Task: estimate the ωB97X-D3(BJ) result for the isolated-molecule (gas-phase) reaction Al(CH₃CH(CH₃)O)(CH₃)₂ + CH₃CH₂OH → Al(CH₃CH₂O)(CH₃)₂ + CH₃CH(CH₃)OH.
Answer: d(Al–O) of the new bond in the first product 1.70 Å, Al–O Mayer bond order in the first product (new bond) 1.14, charge on Al in the first product from Hirshfeld population analysis 0.61 e, length of the newly formed H–O bond in the second product 0.96 Å and BO_Mayer(H–O) of the new bond in product 2 0.98

Q: What does DD-PBE0 on HSE06 geometries give for Ni on Si's site in 3C-SiC (F-43m) (3C polytype, charge -1, spin 3/2, about Td symmetry, nucleus: Si with 4 C at 1.85 to 1.90 Å, 3.07 Å from the atom with the most spin, mean of 12 alike)?
A: The Voronoi spin population of the atom is 0.017 electrons.

Q: What does PBEsol ΔSCF on r2SCAN+rVV10 geometries give for a surface Hf atom (bonded to 4 O and F, and to 2 F of the adsorbate; 3.3 Å below the adsorbate-free surface's top heavy atom) beside reacted NF3 (split into NO (with O from the slab, with no bond to the surface) and 3 × F (on Hf)) on F-terminated amorphous HfO₂ (6.7 F nm⁻²) (surface coverage 0.84 nm⁻²) (remark: its lab check passed, but had no case like this; one small patch, and a learned potential made the glass; the surface is metastable, as it has a lower form; its calibration, in a metal, may not carry over; other products may be lower; less sure for a transition metal in a compound)?
A: The BE(Hf 4f7/2) relative to E_vac of the surface prior to adsorption (single-line experimental calibration) is 21.91 eV.

Q: What does HSE06 give for an added Al atom (bonded to 4 O at 1.76 to 1.89 Å; 1.6 Å into the orthorhombic Hf0.5Zr0.5O2 from the interface) at an O vacancy with 2 Al in place of Hf and Zr beside it (charge +2; 1.2 Å into the orthorhombic Hf0.5Zr0.5O2 from the interface) in a stack of orthorhombic Hf₀.₅Zr₀.₅O₂(100)/amorphous SiO₂ stack (remark: one small model of the interface; the alloy is an ordered stand-in)?
A: The IAO partial charge on Al in the ground state is 1.27 e.

Q: What does r2SCAN give for an O atom (bonded to 1 In and 2 Ga; 2.91 Å from the defect) (the lower in shift of 2 such) at an O vacancy (charge 0; the missing O was bonded to 1 In and 2 Ga; nearest metals Ga at 1.5 Å, In at 1.5 Å, Ga at 2.5 Å, Ga at 3.3 Å and In at 3.4 Å) in a-In-Ga-O (cation ratio In:Ga = 1:2) (remark: not checked against measurements; a learned potential made the glass; with the core hole its sign may differ)?
A: The initial-state ΔBE(O 1s) vs. the O mean in the defect-free film is -0.12 eV and the initial-state ΔBE(O 1s) vs. the same atom without the defect is 0.01 eV.

Q: What does r2SCAN+rVV10//rev-vdW-DF2 give for the dissociation of adsorbed CH₃OH into adsorbed CH₃O and H on (CH₃)₃CN-precovered Mo(110) (2.9 (CH₃)₃CN per nm²) (slab cell with a surface area of 1.75 nm²) (remark: the same calculation in rev-vdW-DF2 missed its lab check on clean surfaces' barriers; the clean surface's cell may differ in width)?
A: The ETS(covered) − ETS(clean), both relative to the gas phase is 0.38 eV.

Q: What does r2SCAN give for a titanium atom occupying an aluminum lattice site (TiAl) in AlAs (aluminium arsenide) (total spin moment of 1 μB in the 0 charge state and 2 μB in the -1 charge state) (remark: such energies were too low in their lab check)?
A: The vertical photoluminescence energy for electron capture at charge 0 is 0.16 eV, the vertical photoionization energy for electron emission from charge state -1 is 0.38 eV, the Eem^vert (h⁺ capture, initial q = -1) is 1.43 eV and the optical ionization energy (vertical) for hole detrapping from charge 0 is 1.65 eV.

Q: What does PBEsol give for polar orthorhombic (Pca21) HfO₂ with Gd on 6.25% of the cation sites and compensating vacancies on 1.56% of the O sites (in-plane lattice fixed to the polar phase's (111) plane at -3% biaxial strain, most stable orientation of this phase, one Hf₃₀Gd₂O₆₃ special quasirandom structure) (remark: not checked against measurements)?
A: The shortest pseudocubic lattice parameter is 5.010 Å, the middle pseudocubic lattice parameter is 5.047 Å and the longest pseudocubic lattice parameter is 5.179 Å.